Relaxed structures from a DFT study of an O vacancy near the interface of amorphous Y2O3 on amorphous SiO2

They can include metastable forms and reference structures, such as a clean host or a free molecule. Learned potentials proposed many of the starting structures, and made any amorphous part.

A periodic cell (O129Si35Y40, charge -1, net moment 1 μB), relaxed in r2SCAN:
204
Lattice="11 0 0 0 11 0 0 0 24.2653" pbc="T T T"
Si 1.248 5.849 0.172
Y 9.078 6.686 0.447
Y 7.328 9.647 0.438
O 10.781 5.25 0.521
Si 4.32 0.91 0.554
O 10.453 2.275 0.553
O 6.976 7.532 0.599
O 1.288 7.397 0.693
O 8.756 0.266 1.005
O 5.762 0.357 0.955
O 2.394 5.119 1.059
O 5.525 4.561 1.241
Y 5.155 6.681 1.177
O 9.158 8.598 1.444
O 3.338 1.594 1.681
O 7.978 3.077 1.706
O 3.827 8.36 1.713
O 0.87 0.051 1.872
Y 3.782 3.739 2.186
Y 10.119 3.975 2.338
O 8.66 5.869 2.383
O 6.789 9.647 2.542
Y 7.16 1.067 2.65
Y 2.115 7.066 2.828
Y 10.187 10.014 2.767
O 5.606 2.667 3.13
Y 6.971 4.443 3.231
Y 7.643 7.773 3.154
O 5.903 6.46 3.298
Y 1.914 1.105 3.442
O 0.487 2.83 3.597
O 3.333 5.248 3.686
O 0.729 8.592 3.691
O 0.518 5.693 3.756
Y 4.848 9.451 3.75
O 8.909 0.537 3.915
O 8.844 3.85 4.388
O 9.067 8.798 4.416
O 6.132 0.338 4.511
O 3.373 7.946 4.503
O 3.339 10.782 4.492
O 3.026 2.591 4.827
Y 10.413 7.165 4.916
Y 1.704 4.354 5.053
O 0.719 0.385 5.177
Y 9.945 2.008 5.184
Y 5.179 2.171 5.216
Y 4.615 6.244 5.233
O 6.367 8.395 5.253
O 6.014 4.349 5.378
Y 1.902 9.382 5.405
Y 7.74 10.28 5.481
O 9.053 6.379 6.413
Y 7.928 4.5 6.543
O 2.995 5.456 6.546
O 8.075 2.249 6.565
O 0.491 3.013 6.562
O 0.687 7.793 6.553
Y 2.144 1.434 6.71
O 4.324 1.481 7.157
O 4.242 8.205 7.37
Y 6.493 8.011 7.503
O 2.087 10.38 7.506
O 6.578 10.453 7.485
Y 2.358 7.087 7.915
O 6.613 5.844 8.003
Y 10.953 10.119 8.334
Y 7.735 1.159 8.384
Y 9.976 6.783 8.365
O 8.854 8.829 8.438
Y 4.378 10.285 8.378
O 9.094 4.538 8.613
Y 10.98 3.295 8.676
O 0.87 5.398 8.702
Y 4.344 2.894 8.796
O 2.135 2.212 8.886
O 9.915 1.29 9.068
O 0.551 8.226 9.139
O 6.545 2.907 9.432
O 5.894 8.729 9.556
O 4.636 1.09 9.895
Y 7.266 4.965 9.857
O 2.818 7.073 10.178
O 8.612 6.866 10.378
Y 7.837 9.087 10.389
O 3.25 9.764 10.362
O 0.704 10.743 10.383
O 7.788 0.256 10.533
O 3.616 4.087 10.559
Y 1.709 5.313 10.642
Y 2.586 0.863 10.829
O 0.336 3.542 11.019
Y 4.58 8.05 11.148
Y 1.334 8.695 11.054
Y 9.914 0.825 11.2
O 5.459 5.918 11.186
Y 6.166 1.592 11.488
O 0.022 6.571 11.457
Si 9.446 6.419 11.704
O 9.816 9.507 11.679
Si 4.582 4.674 11.76
O 8.813 4.919 11.921
O 8.322 2.34 12.115
O 5.55 3.53 12.283
O 6.429 9.029 12.437
O 4.169 0.843 12.544
O 1.083 1.609 12.479
Si 0.685 3.162 12.585
O 3.371 5.269 12.796
O 3.014 8.281 12.8
Si 8.805 3.619 12.938
O 8.98 7.36 12.966
Si 9.582 8.868 13.14
O 10.315 3.344 13.453
Si 2.061 4.937 13.727
O 0.048 8.709 13.823
Si 6.895 9.692 13.835
O 8.538 9.85 13.896
O 6.212 0.204 13.957
Si 4.546 0.391 14.021
O 1.107 6.264 13.993
O 7.926 4.027 14.21
Si 3.441 8.481 14.329
O 4.017 9.965 14.546
Si 0.8 7.639 14.811
O 4.523 7.382 14.868
O 4.007 1.447 15.13
O 2.552 4.598 15.24
O 6.873 6.238 15.226
O 6.6 8.854 15.195
O 2.159 8.322 15.308
Si 7.363 4.741 15.522
Si 5.928 7.463 15.669
O 6.107 3.878 16.048
O 0.01 4.178 15.987
O 10.899 7.456 16.133
Si 1.575 4.068 16.412
Si 3.28 1.687 16.549
O 1.892 2.501 16.519
O 8.535 4.756 16.657
O 9.347 2.247 16.864
Si 9.793 3.794 16.982
O 2.822 0.331 17.289
O 6.83 1.628 17.306
Si 5.87 2.959 17.342
O 5.763 7.411 17.302
O 4.317 2.577 17.414
Si 10.542 7.84 17.656
O 9.04 8.428 17.658
O 1.718 4.912 17.797
Si 8.346 1.515 17.906
O 4.141 9.274 17.972
O 8.909 0.029 18.139
O 6.761 9.669 18.097
Si 5.554 8.627 18.361
O 0.486 8.915 18.425
O 10.37 3.986 18.495
O 10.641 6.503 18.524
Si 8.306 9.587 18.504
Si 3.417 10.582 18.573
O 6.28 3.804 18.667
Si 0.451 5.144 18.816
O 4.472 0.597 19.256
O 8.329 2.292 19.331
O 2.366 10.102 19.698
Si 7.119 3.195 19.918
Si 1.059 9.184 19.926
O 5.584 8.399 19.969
O 8.46 9.237 20.085
O 0.95 5.184 20.335
Si 4.964 1.105 20.707
O 6.122 2.229 20.73
O 1.313 7.79 20.725
O 7.686 4.379 20.832
O 0.02 10.052 20.824
O 3.305 6.121 21.027
Si 1.715 6.291 21.242
O 8.395 6.88 21.357
Si 5.442 9.178 21.417
O 5.613 10.797 21.369
O 3.712 1.783 21.457
Si 8.288 8.485 21.486
O 5.885 6.124 21.664
Si 7.422 5.641 21.808
Si 4.38 5.821 22.206
O 4.153 8.792 22.192
O 6.886 8.869 22.224
O 4.388 4.197 22.43
Si 10.691 10.033 22.419
O 9.418 8.966 22.581
Si 3.637 2.789 22.739
O 1.336 6.019 22.78
O 10.226 0.474 23.019
O 8.077 1.908 23.316
O 7.789 5.225 23.316
O 1.009 9.753 23.254
O 2.205 2.75 23.375
O 4.032 6.597 23.553
O 4.753 2.199 23.837
Y 2.87 8.716 23.953
Y 6.814 3.388 24.15
O 3.343 10.902 24.06
Y 1.249 0.954 24.245
Si 9.299 1.359 24.166

A periodic cell (O129Si35Y40, charge +1, net moment 1 μB), relaxed in r2SCAN:
204
Lattice="11 0 0 0 11 0 0 0 24.2653" pbc="T T T"
Si 1.251 5.912 0.181
Y 9.082 6.688 0.429
O 10.805 5.258 0.512
Y 7.315 9.635 0.453
Si 4.281 0.872 0.601
O 10.416 2.293 0.55
O 1.25 7.448 0.734
O 6.967 7.533 0.654
O 5.682 0.246 1.035
O 8.729 0.27 1.003
O 2.439 5.22 1.047
O 5.527 4.565 1.226
Y 5.125 6.674 1.157
O 9.161 8.584 1.439
O 3.298 1.55 1.734
O 7.956 3.076 1.682
O 3.823 8.376 1.702
O 0.814 0.06 1.89
Y 3.762 3.719 2.096
Y 10.1 3.962 2.286
O 8.66 5.84 2.358
Y 7.141 1.078 2.626
O 6.859 9.655 2.604
Y 2.102 7.052 2.822
Y 10.157 9.982 2.772
O 5.565 2.667 3.106
Y 7.641 7.734 3.141
Y 6.944 4.428 3.199
O 5.887 6.442 3.292
Y 1.881 1.042 3.471
O 0.48 2.808 3.572
Y 4.807 9.432 3.649
O 3.327 5.173 3.675
O 0.736 8.592 3.736
O 0.518 5.688 3.758
O 8.883 0.518 3.933
O 8.823 3.823 4.38
O 6.055 0.344 4.476
O 3.385 7.902 4.479
O 9.048 8.772 4.451
O 3.303 10.728 4.498
O 2.969 2.519 4.879
Y 10.422 7.154 4.924
Y 1.691 4.321 5.034
Y 9.97 2.025 5.113
Y 5.113 2.178 5.188
Y 4.59 6.184 5.198
O 6.318 8.396 5.227
O 0.643 0.328 5.315
O 6.022 4.303 5.38
Y 1.957 9.299 5.449
Y 7.618 10.263 5.394
O 9.079 6.297 6.397
Y 7.956 4.426 6.501
O 8.207 2.083 6.553
O 0.499 2.993 6.557
O 2.976 5.401 6.56
O 0.688 7.746 6.622
Y 2.143 1.407 6.734
O 4.349 1.492 7.198
Y 6.429 7.946 7.438
O 4.204 8.132 7.384
O 2.169 10.34 7.529
O 6.634 10.412 7.467
O 6.646 5.816 7.973
Y 2.366 6.96 8
Y 10.005 6.712 8.332
Y 0.053 9.986 8.32
Y 7.646 1.171 8.405
O 8.986 8.858 8.37
Y 4.375 10.256 8.363
O 9.093 4.454 8.577
Y 10.957 3.217 8.654
O 0.876 5.297 8.835
O 9.903 1.111 8.911
O 2.14 2.154 8.944
Y 4.292 2.87 8.867
O 0.592 8.104 9.182
O 6.523 2.885 9.437
O 5.9 8.672 9.504
Y 7.293 4.937 9.824
O 4.632 1.042 9.929
O 8.694 6.84 10.339
O 2.788 6.951 10.347
Y 7.861 9.056 10.276
O 3.258 9.688 10.318
O 0.702 10.607 10.337
O 7.753 0.223 10.488
Y 2.58 0.748 10.833
O 3.637 4.077 10.757
Y 1.663 5.169 10.814
O 0.244 3.294 10.97
Y 9.903 0.721 11.099
Y 4.599 8.037 11.104
Y 1.314 8.592 11.09
O 5.545 5.916 11.158
Y 6.191 1.567 11.499
O 0.047 6.508 11.617
Si 9.45 6.367 11.706
O 9.717 9.457 11.692
Si 4.721 4.687 11.832
O 8.842 4.85 11.844
O 8.39 2.262 12.113
O 5.71 3.54 12.299
O 6.395 9.039 12.344
O 0.853 1.286 12.459
Si 0.603 2.867 12.52
O 4.142 0.896 12.591
O 3.056 8.515 12.824
Si 8.842 3.577 12.9
O 3.717 5.371 13.049
O 8.906 7.28 12.956
Si 9.482 8.795 13.14
O 10.359 3.35 13.461
O 10.958 8.675 13.812
Si 6.821 9.656 13.766
O 6.258 0.219 13.893
O 8.444 9.71 13.973
Si 4.622 0.523 14.057
O 7.935 4.065 14.126
O 1.606 6.621 14.192
Si 3.086 5.968 14.386
Si 3.311 8.816 14.35
O 4.134 10.107 14.681
O 4.144 7.302 14.903
Si 0.829 7.882 14.911
O 6.313 8.752 15.034
O 6.626 6.162 15.149
O 4.163 1.582 15.181
O 2.04 8.859 15.333
Si 7.364 4.737 15.449
O 2.89 4.985 15.621
Si 5.763 7.398 15.66
O 6.173 3.83 16.02
O 0.131 4.362 15.998
O 10.995 7.504 16.208
O 2.024 2.713 16.358
Si 1.688 4.272 16.481
O 8.595 4.886 16.504
Si 3.356 1.84 16.562
O 9.368 2.371 16.821
Si 9.846 3.92 16.912
O 2.807 0.52 17.306
O 6.874 1.646 17.322
O 5.581 7.438 17.26
Si 5.943 2.99 17.368
O 4.374 2.687 17.485
O 9.061 8.47 17.645
Si 10.562 7.902 17.719
Si 8.413 1.573 17.877
O 1.724 4.965 17.949
O 4.12 9.421 17.895
O 6.767 9.643 17.981
O 8.927 0.061 18.059
Si 5.495 8.71 18.314
O 0.513 8.984 18.445
O 10.321 4.084 18.463
Si 8.299 9.636 18.462
O 6.424 3.869 18.641
O 10.633 6.579 18.594
Si 3.406 10.712 18.562
Si 0.405 5.2 18.895
O 4.488 0.679 19.263
O 8.405 2.289 19.333
O 2.372 10.202 19.687
Si 7.213 3.221 19.912
O 5.523 8.486 19.913
Si 1.1 9.24 19.944
O 8.402 9.319 20.054
O 0.857 5.231 20.427
Si 5 1.169 20.714
O 6.157 2.296 20.702
O 1.41 7.833 20.7
O 7.791 4.392 20.834
O 0.026 10.06 20.84
O 3.299 6.028 21.023
Si 1.729 6.325 21.254
O 8.388 6.934 21.289
Si 8.245 8.535 21.448
Si 5.402 9.236 21.387
O 5.641 10.848 21.359
O 3.761 1.828 21.505
O 5.897 6.092 21.562
Si 7.45 5.676 21.757
O 4.087 8.871 22.13
Si 4.417 5.807 22.179
O 6.829 8.859 22.193
Si 10.66 10.054 22.426
O 4.466 4.199 22.533
O 9.358 9.018 22.563
Si 3.676 2.797 22.808
O 1.369 6.144 22.809
O 10.208 0.503 23.018
O 8.033 1.905 23.319
O 7.788 5.295 23.284
O 0.962 9.759 23.28
O 2.249 2.776 23.461
O 4.1 6.658 23.489
O 4.765 2.18 23.929
Y 2.844 8.728 23.918
Y 6.81 3.441 24.097
O 3.294 10.91 24.064
Si 9.266 1.367 24.162
Y 1.218 0.966 24.262

A periodic cell (O129Si35Y40, charge +1, net moment 1 μB), relaxed in r2SCAN:
204
Lattice="11 0 0 0 11 0 0 0 24.2653" pbc="T T T"
Si 1.234 5.901 0.168
Y 9.075 6.694 0.413
Y 7.31 9.64 0.443
O 10.406 2.29 0.539
O 10.784 5.258 0.506
Si 4.277 0.877 0.6
O 6.963 7.536 0.648
O 1.242 7.44 0.716
O 5.685 0.256 1.023
O 8.731 0.264 1.02
O 2.404 5.202 1.053
O 5.526 4.572 1.214
Y 5.124 6.681 1.154
O 9.152 8.585 1.44
O 3.303 1.554 1.74
O 7.956 3.076 1.686
O 3.815 8.376 1.709
O 0.806 0.068 1.885
Y 3.755 3.728 2.072
Y 10.091 3.966 2.265
O 8.653 5.841 2.347
Y 7.134 1.078 2.621
O 6.843 9.658 2.599
Y 2.089 7.057 2.813
Y 10.142 9.995 2.76
O 5.565 2.673 3.091
Y 7.639 7.741 3.127
Y 6.944 4.433 3.195
O 5.889 6.445 3.285
Y 1.872 1.068 3.452
O 0.473 2.828 3.564
O 3.331 5.183 3.658
O 0.717 8.6 3.718
Y 4.796 9.44 3.651
O 0.515 5.707 3.771
O 8.873 0.533 3.941
O 8.817 3.847 4.394
O 9.04 8.785 4.44
O 6.053 0.35 4.477
O 3.365 7.917 4.483
O 3.292 10.751 4.481
O 2.96 2.536 4.877
Y 10.405 7.169 4.923
Y 1.697 4.344 5.03
Y 9.967 2.046 5.104
Y 5.099 2.185 5.161
Y 4.6 6.204 5.177
O 6.318 8.397 5.223
O 0.639 0.348 5.304
O 6.022 4.301 5.386
Y 1.922 9.338 5.416
Y 7.615 10.264 5.39
O 9.045 6.353 6.42
O 0.496 3.004 6.55
Y 7.959 4.449 6.509
O 2.987 5.441 6.531
O 8.264 2.121 6.605
O 0.66 7.8 6.611
Y 2.149 1.411 6.721
O 4.359 1.464 7.164
Y 6.454 7.947 7.438
O 4.248 8.173 7.357
O 2.174 10.341 7.529
O 6.661 10.425 7.476
Y 2.392 7.049 7.92
O 6.625 5.811 7.981
Y 10.027 6.764 8.336
Y 7.668 1.183 8.429
O 9.022 8.913 8.4
Y 0.077 10.026 8.366
Y 4.401 10.258 8.364
Y 10.965 3.245 8.623
O 9.11 4.497 8.598
O 0.88 5.345 8.704
Y 4.35 2.871 8.797
O 2.149 2.185 8.902
O 9.921 1.167 8.987
O 0.63 8.156 9.194
O 6.554 2.908 9.444
O 5.923 8.668 9.509
Y 7.298 4.967 9.828
O 4.683 1.058 9.892
O 2.867 7.009 10.204
O 8.679 6.864 10.346
Y 7.87 9.069 10.298
O 3.295 9.727 10.367
O 0.746 10.688 10.404
O 7.778 0.243 10.527
O 3.635 4.023 10.624
Y 1.733 5.267 10.626
Y 2.631 0.814 10.816
O 0.365 3.47 11.017
Y 9.889 0.723 11.141
Y 4.633 8.027 11.142
Y 1.387 8.643 11.108
O 5.49 5.88 11.193
Y 6.184 1.564 11.529
O 0.07 6.502 11.499
O 9.79 9.462 11.625
Si 9.481 6.401 11.693
Si 4.642 4.628 11.77
O 8.829 4.902 11.888
O 8.426 2.31 12.145
O 5.605 3.507 12.333
O 6.451 9.017 12.384
O 4.152 0.886 12.537
O 1.027 1.488 12.535
Si 0.575 2.996 12.537
O 3.413 5.252 12.834
O 3.049 8.257 12.812
Si 8.819 3.637 12.945
O 9.012 7.333 12.957
Si 9.571 8.858 13.104
O 10.367 3.449 13.487
O 0.061 8.759 13.76
Si 6.897 9.69 13.787
O 6.233 0.222 13.863
Si 2.25 5.203 13.924
O 8.539 9.844 13.859
Si 4.572 0.425 14.004
O 1.176 6.383 14.052
O 7.941 4.056 14.202
Si 3.457 8.526 14.338
O 4.066 9.992 14.512
Si 0.792 7.787 14.844
O 4.483 7.389 14.903
O 4.062 1.47 15.124
O 6.571 8.869 15.147
O 6.853 6.261 15.204
O 2.157 8.462 15.311
O 2.611 4.693 15.38
Si 7.365 4.774 15.518
Si 5.919 7.485 15.673
O 6.116 3.902 16.037
O 0.035 4.222 16.033
O 10.864 7.582 16.122
O 1.91 2.499 16.422
Si 3.307 1.701 16.535
Si 1.581 4.059 16.489
O 8.547 4.813 16.636
O 9.332 2.293 16.859
Si 9.781 3.835 17
O 2.841 0.355 17.276
O 6.821 1.646 17.282
Si 5.873 2.983 17.335
O 5.759 7.449 17.299
O 4.31 2.622 17.399
Si 10.526 7.883 17.678
O 9.01 8.423 17.721
Si 8.336 1.528 17.89
O 1.734 4.826 17.905
O 4.127 9.304 18.004
O 8.907 0.042 18.096
O 6.743 9.705 18.097
Si 5.545 8.657 18.373
O 0.47 8.956 18.437
O 10.324 4.014 18.525
O 10.695 6.513 18.471
Si 8.285 9.623 18.521
Si 3.408 10.624 18.588
O 6.29 3.82 18.659
Si 0.431 5.142 18.862
O 4.442 0.658 19.275
O 8.306 2.273 19.331
O 2.338 10.167 19.701
Si 7.117 3.203 19.916
Si 1.056 9.218 19.934
O 5.588 8.411 19.976
O 8.419 9.323 20.114
O 0.881 5.217 20.39
Si 4.956 1.134 20.73
O 6.098 2.276 20.749
O 1.356 7.817 20.706
O 7.712 4.385 20.818
O 10.997 10.046 20.842
O 3.29 6.058 21.026
Si 1.712 6.317 21.244
O 8.37 6.917 21.304
Si 5.42 9.201 21.416
O 5.619 10.817 21.36
O 3.714 1.784 21.53
Si 8.25 8.517 21.486
O 5.876 6.105 21.624
Si 7.424 5.662 21.766
Si 4.385 5.806 22.195
O 4.107 8.836 22.163
O 6.848 8.868 22.249
Si 10.655 10.034 22.43
O 4.423 4.191 22.507
O 9.377 8.971 22.601
Si 3.65 2.789 22.807
O 1.339 6.104 22.793
O 10.19 0.479 23.025
O 8.011 1.872 23.332
O 7.794 5.268 23.284
O 0.969 9.763 23.274
O 2.23 2.777 23.478
O 4.045 6.629 23.519
O 4.749 2.19 23.93
Y 2.839 8.727 23.923
Y 6.804 3.428 24.096
O 3.289 10.911 24.07
Y 1.209 0.959 24.247
Si 9.258 1.352 24.165

A periodic cell (O129Si35Y40, charge +1, net moment 1 μB), relaxed in r2SCAN:
204
Lattice="11 0 0 0 11 0 0 0 24.2653" pbc="T T T"
Si 1.24 5.924 0.169
Y 9.082 6.687 0.389
Y 7.315 9.633 0.434
O 10.402 2.289 0.529
O 10.798 5.257 0.491
Si 4.279 0.864 0.596
O 6.967 7.533 0.629
O 1.233 7.457 0.732
O 5.679 0.233 1.031
O 8.737 0.253 1.01
O 2.417 5.23 1.049
Y 5.129 6.675 1.146
O 5.523 4.562 1.206
O 9.16 8.568 1.438
O 3.297 1.54 1.731
O 7.949 3.053 1.671
O 3.825 8.374 1.694
O 0.799 0.061 1.871
Y 3.746 3.716 2.049
Y 10.076 3.949 2.24
O 8.64 5.813 2.306
Y 7.14 1.063 2.62
O 6.862 9.64 2.596
Y 2.093 7.054 2.809
Y 10.154 9.974 2.761
O 5.555 2.652 3.079
Y 7.66 7.716 3.111
Y 6.931 4.414 3.176
O 5.894 6.441 3.281
Y 1.871 1.046 3.446
O 0.465 2.816 3.544
Y 4.816 9.423 3.623
O 3.327 5.16 3.651
O 0.743 8.607 3.732
O 0.516 5.72 3.78
O 8.877 0.503 3.942
O 8.802 3.822 4.365
O 9.043 8.755 4.446
O 6.067 0.336 4.48
O 3.393 7.897 4.461
O 3.321 10.743 4.458
O 2.946 2.516 4.862
Y 1.679 4.322 5.009
Y 10.439 7.184 4.96
Y 9.96 2.035 5.087
Y 5.085 2.163 5.151
Y 4.587 6.166 5.168
O 6.316 8.389 5.233
O 0.646 0.33 5.296
O 6.013 4.286 5.365
Y 1.988 9.317 5.422
Y 7.617 10.238 5.396
O 9.131 6.272 6.437
O 0.479 2.996 6.523
Y 7.947 4.435 6.489
O 2.966 5.403 6.538
O 8.247 2.135 6.591
O 0.678 7.867 6.636
Y 2.124 1.41 6.71
O 4.335 1.498 7.171
Y 6.378 7.943 7.433
O 4.176 8.155 7.353
O 2.182 10.351 7.515
O 6.658 10.418 7.501
O 6.606 5.809 7.944
Y 2.351 6.978 7.969
Y 0.067 9.91 8.25
Y 7.64 1.201 8.405
Y 9.98 6.698 8.399
O 8.985 8.857 8.387
Y 4.332 10.243 8.381
Y 10.92 3.213 8.604
O 9.057 4.46 8.631
Y 4.251 2.908 8.796
O 0.86 5.292 8.756
O 9.881 1.077 8.899
O 2.103 2.181 8.896
O 0.608 8.087 9.178
O 6.47 2.882 9.435
O 5.847 8.668 9.501
Y 7.221 4.954 9.817
O 4.549 1.061 9.888
Y 7.786 9.093 10.249
O 2.8 6.946 10.279
O 3.252 9.709 10.344
O 0.723 10.595 10.295
O 8.557 6.883 10.355
O 7.71 0.312 10.578
O 3.615 3.997 10.736
Y 1.655 5.181 10.736
Y 2.511 0.803 10.803
O 0.306 3.371 10.898
Y 9.907 0.542 11.031
O 5.497 5.876 11.118
Y 1.349 8.587 11.098
Y 4.582 7.999 11.16
Y 5.987 1.524 11.443
O 10.968 6.508 11.451
O 9.762 9.362 11.566
Si 9.389 6.462 11.691
Si 4.686 4.648 11.813
O 8.723 4.969 11.945
O 9.245 2.427 12.327
O 5.739 3.524 12.259
O 6.41 9.05 12.337
O 0.707 1.36 12.445
Si 0.003 2.771 12.352
O 4.035 0.924 12.545
O 3.064 8.406 12.812
O 3.68 5.353 12.979
O 8.961 7.356 12.996
Si 9.045 3.883 13.11
Si 9.541 8.876 13.093
O 10.668 3.938 13.455
Si 6.87 9.746 13.723
O 6.2 0.286 13.771
O 0.018 8.812 13.765
O 8.512 9.93 13.757
Si 2.32 5.259 13.882
Si 4.54 0.495 14.001
O 1.311 6.543 13.976
O 8.058 4.048 14.321
Si 3.452 8.626 14.351
O 4.105 10.069 14.569
Si 0.827 7.855 14.824
O 4.471 7.477 14.905
O 4.075 1.561 15.115
O 6.599 8.909 15.087
O 6.839 6.286 15.183
O 2.141 8.622 15.307
O 2.581 4.872 15.424
Si 7.374 4.828 15.583
Si 5.921 7.541 15.638
O 6.133 3.925 16.044
O 10.995 4.301 16.091
O 10.919 7.576 16.11
O 1.909 2.601 16.369
Si 3.291 1.791 16.515
Si 1.568 4.164 16.478
O 8.523 4.899 16.726
O 9.299 2.367 16.88
Si 9.761 3.903 17.066
O 2.826 0.443 17.26
O 6.807 1.663 17.288
Si 5.869 3.007 17.344
O 5.779 7.51 17.265
O 4.301 2.687 17.399
Si 10.554 7.903 17.654
O 9.043 8.466 17.666
Si 8.325 1.554 17.895
O 1.716 4.853 17.94
O 4.154 9.39 17.951
O 8.929 0.076 18.075
O 6.771 9.746 18.079
Si 5.555 8.717 18.339
O 0.494 8.976 18.418
O 10.684 6.547 18.48
Si 8.316 9.647 18.489
O 10.298 4.051 18.592
Si 3.413 10.691 18.552
O 6.296 3.837 18.668
Si 0.42 5.177 18.89
O 4.441 0.721 19.258
O 8.287 2.263 19.353
O 2.357 10.205 19.668
Si 7.113 3.214 19.928
O 5.576 8.45 19.94
Si 1.083 9.247 19.911
O 8.446 9.316 20.079
O 0.863 5.263 20.42
Si 4.941 1.165 20.727
O 1.399 7.853 20.691
O 6.081 2.311 20.773
O 7.727 4.394 20.817
O 0.019 10.067 20.824
O 3.297 6.053 21.024
Si 1.727 6.354 21.245
O 8.377 6.927 21.306
O 5.6 10.839 21.341
Si 5.418 9.222 21.391
O 3.696 1.801 21.535
Si 8.259 8.53 21.46
O 5.883 6.111 21.607
Si 7.431 5.671 21.76
Si 4.396 5.81 22.19
O 4.116 8.839 22.15
O 6.854 8.893 22.211
Si 10.668 10.044 22.41
O 4.438 4.196 22.52
O 9.385 8.987 22.575
Si 3.655 2.797 22.818
O 1.361 6.17 22.801
O 10.201 0.487 23.012
O 8.009 1.86 23.322
O 7.792 5.268 23.278
O 0.976 9.765 23.26
O 2.245 2.796 23.511
O 4.061 6.637 23.511
O 4.758 2.178 23.929
Y 2.843 8.723 23.909
Y 6.804 3.421 24.079
O 3.291 10.906 24.057
Y 1.214 0.958 24.243
Si 9.259 1.345 24.154
